Simulation summary

| Compound | System | Method | Remark | Adsorption energy referenced to half a gas-phase Al2Cl6 molecule [eV] |
|---|---|---|---|---|
| AlCl3 adsorbed on low-cristobalite SiO2(101) with a surface Si–CH3 density of 4.9 nm⁻² | associative (non-dissociative) adsorption at 0.61 nm⁻² | ωB97M-V//r2SCAN+rVV10 | not checked against measurements | -0.22 |